DFT results

Crystal, System, Method, Remark, Initial-state O 1s binding-energy shift (relative to its element's mean in the defect-free film) [eV], Initial-state O 1s binding-energy shift (relative to the same atom without the defect) [eV]
a-InGaZnO4 at a low density of 5.53 g/cm³, "O atom (bonded to 1 Ga and 2 Zn; to 1 Ga and 3 Zn without the defect; 3.49 Å from the defect) at interstitial H (charge -1; as a hydroxyl; nearest metals Ga at 2.2 Å, Zn at 2.4 Å, In at 2.7 Å, Ga at 2.8 Å and Zn at 2.9 Å)", r²SCAN, "not checked against measurements; a learned potential made the glass; metals trap two of the electrons, and in HSE06 such forms are almost never as stable as charge +1; includes a lasting rearrangement of the glass; without the cell's charged background, about 0.2 eV higher per unit of positive charge; with the core hole its sign may differ", -0.29, -0.43